DFT results

Task: estimate the PBE0 result for a Cr-for-Mo substitution (Cr$_{Mo}$) in ordered W$_{0.5}$Mo$_{0.5}$O$_{3}$ (space group P4mm, No. 99) (sublattice concentration 1/4).
Answer: calculated gap between the highest occupied and lowest unoccupied levels 1.308 eV